DFT results

crystal  case  functional  remark  result
monoclinic HfO2  vacancy-Zr pair (Va(O)–Zr(Hf)), on the O site with 4 Hf neighbours at a mean 2.20 Å, net spin 1 μB at charge +1 and 0 μB at charge 0, in a metastable form at charge +1  HISS  such barriers missed their lab check, and real ones can be far lower  classical capture barrier from the configuration-coordinate curves (electron capture at charge +1) 0.41 eV; Marcus capture barrier (electron capture at charge +1) 0.38 eV
*CH2C(CH)C(CH2)O → *CH2C(C)C(CH2)O + *H over Ru(10-11)  -  harmonic transition-state theory on RPBE//rev-vdW-DF2  -  log10 of the forward rate constant in s⁻¹ (200 °C) 8.6; log10 of the forward rate constant in s⁻¹ (300 °C) 9.5; log10 of the forward rate constant in s⁻¹ (400 °C) 10.1; log10 of the backward rate constant in s⁻¹ (300 °C, per site at unit coverages) 5.4
Si-terminated fluorite CoSi2(111) / CsCl-type IrAl(110) junction  listed from the bottom up, strained by up to 2.3%, each crystal's close-packed rows turned from the last one's by 9°  LAK + Landauer transport  the same calculation in r2SCAN missed its lab check on sharp joins of pure metals; an idealized interface  specific resistance 6.63 fΩ m²; mean electron reflection probability (incident from the lower CoSi2) 86.2 %; mean electron reflection probability (incident from the upper IrAl) 61.4 %; Landauer conductance per area 0.1112 ×10¹⁵ S/m²
w-AlN  Mo replacing Al (Mo(Al)), in its lowest form at each charge  HSE06 hybrid DFT  the spin is unsure; not checked against measurements  transition level above valence band (+1/0) 3.74 eV; pressure coefficient of the transition level's height above the valence band (+1/0) 1 meV/GPa; pressure coefficient of the transition level's depth below the conduction band (+1/0) 42 meV/GPa